First-principles data

Q: What does r²SCAN give for intermetallic CaTl2Bi2 in I4/mmm, #139?
A: The mean density of states in a window of roughly ±0.2 eV centred on EF is 0.470 states/eV per atom and the total-energy difference E − E_P63/mmc is -11.43 meV/atom.